Calculated properties

Q: What does r2SCAN give for La3MnCo8 (R3m)?
A: The average net Bader charge per La atom is 1.10 e, the average net Bader charge per Mn atom is 0.42 e and the average net Bader charge per Co atom is -0.46 e.